Simulation summary

ωB97M-V/SMD//B3LYP-D4 run on intermediate in the aqueous cleavage of the Si-O bond of Si(OH)3-OH by acid hydrolysis with H3O⁺, 4 further explicit waters, etchant at 1 mol/L, associative path; at this point: adduct finished: WBI of the Si–O bond to the leaving group = 0.43, intrinsic atomic orbital (IAO) charge on the Si center = 1.90 e, IAO partial charge of the leaving oxygen atom = -0.71 e
harmonic transition-state theory on RPBE//rev-vdW-DF2 run on the reaction H2O* → OH* + H* on Ir(100) finished: lg(k_fwd/s⁻¹) at 200 °C = 5.3, lg(k_fwd/s⁻¹) at 300 °C = 6.4, lg(k_fwd/s⁻¹) at 400 °C = 7.2, log₁₀(k_−1/s⁻¹), reverse step, per site with θ = 1 for each reacting adsorbate, T = 300 °C = 4.7, log10 of the reactive uptake coefficient per gas-surface collision at T = 300 °C = -7.6
r²SCAN+rVV10 on rescaled PBEsol geometries run on molybdenum disilicide (MoSi2), step running along the [1-11] direction on the (110) facet, C11b structure, unreconstructed, monolayer-high step (remark: this method missed its lab check; not converged with the slab's thickness or the k-mesh) finished: step energy per unit length normalized to that of the step along [1-10] = 1.76
G0W0@ωB97X-D3(BJ)//ωB97X-D3(BJ) run on gaseous W(OMe)4, name: tetramethoxotungsten (remark: not checked against measurements) finished: IE of occupied level 13, numbered from the top with degenerate levels merged = 16.6 eV, IE of occupied level 14, numbered from the top with degenerate levels merged = 21.8 eV, IE of occupied level 15, numbered from the top with degenerate levels merged = 22.3 eV, IE of occupied level 16, numbered from the top with degenerate levels merged = 30.2 eV, IE of occupied level 17, numbered from the top with degenerate levels merged = 30.8 eV
r²SCAN ΔSCF run on monoclinic HfO2 (space group P21/c), C on O's site next to Y on Hf's site, charge +3, on the O site with 3 Hf at 2.04 to 2.14 Å, atom: C with 2 O at 1.29 to 1.30 Å, 1 Hf at 2.27 Å and 1 Y at 2.70 Å, part of the defect (remark: such values missed their lab check) finished: initial-state term of ΔEB(C 1s) (reference: interstitial C, defect charge +4) = -2.76 eV
r²SCAN+rVV10 run on lone Cl ad-atom directly on TiC(100), with no layer in between (remark: this method missed its lab check on barriers) finished: lowest hopping diffusion barrier = 0.229 eV
TASK on r²SCAN geometries run on Te-site-doped ZnTe (F-43m) with 2.8×10²⁰ As atoms per cm³ (1.56% of that sublattice), neutral dopants in a periodic supercell, lattice constants fixed at the undoped r2SCAN+rVV10 values, without SOC (remark: not checked against measurements) finished: hole Fermi energy Ev − EF of the undoped host at equal hole density in the rigid-band approximation = 0.104 eV, N(EF) of the undoped host with rigid bands at the same hole concentration = 4.1e+21 per eV per cm³
LAK on r²SCAN geometries run on amorphous indium gallium zinc oxide with an atomic ratio of In:Ga:Zn = 2:1:2, Zn atom (neighbours O at 1.92, 1.95 and 2.00 Å; H at 1.64 Å; nearest metal Zn at 2.73 Å; 1.64 Å from the defect) at an O vacancy holding one H (charge 0; as H on metal; the missing O was bonded to 1 In and 3 Zn; nearest metals Zn at 1.8 Å, Zn at 2.3 Å, Zn at 2.3 Å, In at 3.1 Å and Zn at 3.6 Å) (remark: a learned potential made the glass; this form is never the stable one in HSE06) finished: s-orbital spin population in the atom's PAW sphere = 0.006 electrons, l = 1 projected spin population in the atom's PAW augmentation sphere = 0.007 electrons, d-orbital spin population in the atom's PAW sphere = 0.006 electrons
LAK on r²SCAN geometries run on amorphous indium gallium zinc oxide with an atomic ratio of In:Ga:Zn = 1:4:1, O atom (bonded to 2 In and 1 Ga; 2.92 Å from the defect) at an O vacancy holding one H (charge -1; as H on metal; the missing O was bonded to 3 Ga; nearest metals Ga at 1.5 Å, Ga at 2.1 Å, Ga at 2.4 Å, Ga at 3.7 Å and Ga at 3.8 Å) (remark: such values missed their lab check; a learned potential made the glass; metals trap two of the electrons, and in HSE06 such forms are almost never as stable as charge +1) finished: ¹⁷O quadrupolar coupling constant C_Q = 5.04 MHz
harmonic transition-state theory on r²SCAN+rVV10//rev-vdW-DF2 run on reaction Co(tmeda)Cl2* → Co(tmeda)Cl* + Cl* on Co/Si-terminated CoSi(100) precovered with 2.6 N(CH3)2 per nm², 1.56 nm² cell, tmeda: tetramethylethylenediamine (remark: the same calculation in rev-vdW-DF2 missed its lab check on clean surfaces' barriers; the energy of spin polarization is rev-vdW-DF2's; an adsorbed state may be short-lived; no saddle was found on the path; the slab's lower magnetic state isn't used; may be too fast, as any rise to the separated fragments isn't counted) finished: lg(k_fwd/s⁻¹) at 200 °C = 12.9, lg(k_fwd/s⁻¹) at 300 °C = 13.1, lg(k_fwd/s⁻¹) at 400 °C = 13.1
optB88-vdW//rev-vdW-DF2 run on reaction SiCl* → Cl* + Si* on Ru/Si-terminated CsCl-type RuSi(110) precovered with 6.2 P per nm², in-plane cell area 0.97 nm² (remark: not checked against measurements; the surface itself rearranges) finished: reaction energy for separately adsorbed reactants and products = 0.53 eV
LAK on r²SCAN geometries run on amorphous In-Zn-O with In:Zn = 1:3, O atom (bonded to 4 Zn; 3.24 Å from the defect) at an O vacancy with one H 2.4 Å away (charge -1; as H on metal; the missing O was bonded to 1 In and 3 Zn; the metals nearest to the vacant site are In at 1.7 Å, Zn at 1.8 Å, Zn at 2.0 Å, Zn at 2.3 Å and In at 3.3 Å) (remark: such values missed their lab check; a learned potential made the glass; it may ionize in a larger cell; metals trap two of the electrons, and in HSE06 such forms are almost never as stable as charge +1) finished: ¹⁷O quadrupolar coupling constant C_Q = 2.03 MHz
rev-vdW-DF2 run on decomposition of Si3H8* to SiH3SiH2SiH2* + H* over Ni/Si-terminated NiSi(111) in the presence of coadsorbed PF3 (2.6 nm⁻²), in-plane cell area 1.16 nm² (remark: this method missed its lab check on clean surfaces' barriers) finished: reverse barrier referenced to the products adsorbed separately = 1.49 eV, transition-state energy relative to that on the clean surface, both referenced to the gas phase = 0.37 eV
r²SCAN+rVV10 run on initially pristine α-Al2O3(1-102) with HF adsorbed at 1.6 nm⁻², surface area of 1.22 nm² per cell finished: number of back bonds broken in the simulation cell = 0
DFT (PBEsol) run on a single Sb adatom at a close-packed step of Au(100) (remark: the same calculation in r2SCAN+rVV10 missed its lab check on barriers) finished: Ed on the upper terrace (hop mechanism) = 0.944 eV, energy barrier for hops parallel to the step, at its lower edge = 0.482 eV, activation energy for hopping down over the step edge, starting at the upper edge = 1.205 eV, ES barrier for descent by hopping, E_saddle(step) − E_saddle(terrace) = 0.204 eV, Ea for step descent by exchange (initial state at the upper step edge) = 0.973 eV, Ehrlich–Schwoebel barrier for exchange (step-descent saddle energy minus terrace saddle energy) = -0.028 eV
HSE06 on r²SCAN geometries run on amorphous In-Ga-O with In:Ga = 1:2, In atom (bonded to 5 O at 2.07 to 2.15 Å), quenched structure 5, no defects (remark: such values missed their lab check, which had only other elements; a learned potential made the glass) finished: ¹¹⁵In C_Q = 288 MHz
r²SCAN ΔSCF on HSE06 geometries run on amorphous SiO2 on amorphous InGaZnO4, O atom (bonded to 1 Si at 1.64 Å and 2 In at 2.13 to 2.34 Å; 2.8 Å from the defect's centre; 0.1 Å into the amorphous SiO2 from the interface) at an O vacancy with added NH (charge 0; 1.6 Å into the amorphous InGaZnO4 from the interface) in a stack (remark: atoms' shifts narrowly missed their lab check; one small model of the interface) finished: change in the same atom's O 1s binding energy on introducing the defect = -0.24 eV
r²SCAN+rVV10 run on hydrogen-terminated GaN(000-1) surface, reaction CH3(g) + H* → CH4(g) (abstraction by a radical) at a surface N atom, H adatoms at 0.75 per surface atom, 1.05 nm² cell finished: Bader charge of the reacting N atom at the transition state = -1.36 e, Bader charge of the reacting H atom at the transition state = 0.26 e, Bader charge of the reacting C atom at the transition state = -0.13 e
r²SCAN on HSE06 geometries run on cassiterite (tin dioxide), point defect Ni(Sn), charge -2, spin 1, about D2h symmetry, nucleus: O with 2 Sn at 2.01 Å and 1 Ni at 2.08 Å, 2.08 Å from the atom with the most spin, mean of 2 alike (remark: in a test radical the isotropic part was over 25% off the all-electron value) finished: isotropic ¹⁷O HFCC = -31.4 MHz, ¹⁷O anisotropic hfi parameter (A∥ − a)/2 = -3.10 MHz
ωB97X-D3(BJ) run on gas-phase oxidative addition NbHCp2 + Si2H6 → NbH(SiH3)2Cp2 finished: ΔS_rxn at 298 K and 1 bar = -212.4 J/(mol K), zero-point energy difference (products minus reactants) = 17.0 kJ/mol
rev-vdW-DF2 on r²SCAN+rVV10 geometries run on a-SrTiO3, reaction Sr-O + H2 → Sr-H + H-O of one molecule with one Sr-O bond, arithmetic mean across 3 typical bonds (remark: the same calculation in r2SCAN+rVV10 missed its lab check on reaction energies; a learned potential made the glass; the search is unsure in glasses with a metal; reducing the cations instead may be far more favourable; many such bonds gave no path; at some sites the attacked bond doesn't fully break) finished: reaction energy ΔE referenced to the isolated molecule and the bare glass, negative if favorable = 1.30 eV
r²SCAN-D4/SMD//B3LYP-D4 run on NH3-facilitated splitting of the Si–N linkage of Si(NH2)2(OH)-NH2 (a molecular model of silicon nitride) by water in aqueous media, microsolvated by 3 additional H2O, c(etchant) = 1 mol/L, direct path without an adduct (remark: this method missed its lab check; the change with temperature is unreliable; ωB97M-V's Si-N barriers are far below those from measured etch rates) finished: log10 k (Eyring, per bond, k in s⁻¹, 80 °C, 1 M etchant) = 4.2
r²SCAN-D4//ωB97X-D3(BJ) run on gas-phase dissociative electron attachment e⁻ + SeCl(NEt2) → SeCl + NEt2⁻ (remark: not checked against measurements) finished: 0 K thermochemical threshold energy = 1.57 eV
harmonic transition-state theory on optB88-vdW//rev-vdW-DF2 run on reaction NiCp(NO)* → Ni(cyclo[CCHCHCHCH])(NO)* + H* on Si-terminated NiSi2(111) precovered with 7.8 Cl per nm², in-plane cell area 1.15 nm² (remark: the same calculation in rev-vdW-DF2 missed its lab check on clean surfaces' barriers; the surface itself rearranges; the layer rearranges into a higher form than its reference, and a lower one may exist; any barrier to entering the layer is left out; may be too fast, as any rise to the separated fragments isn't counted) finished: decadic logarithm of the reactive sticking coefficient at 300 °C in the absence of blocking by the layer = -19.9